Within DFT-LDA, Sc substituting for Hf in HfNbWC3 in P3m1 (1 in 4) (remark: doubtful: the cells may differ in a second way, such as a distortion that only some of them made, so their differences needn't come from the stated change) is found to have a substitution energy of -0.10 eV. Ge at the As position (GeAs) in hexagonal LaPdAs in No. 194 (sublattice concentration 1/8) was studied in r²SCAN, where its substitution energy equals 1.04 eV.